DFT results

Crystal	Space group	Functional	Result
ScCu24Al7	Pm-3m	r²SCAN	formation energy from the elements -0.17 eV atom⁻¹
Y2CdSe4	No. 62	r²SCAN+rVV10	total magnetic moment per atom 0.00 μ_B/atom
TiPtAl	No. 62	r²SCAN	total magnetic moment per atom 0.00 μ_B/atom
LaAlGe3O9	R-3	r²SCAN	volume 11.3 Å^3/atom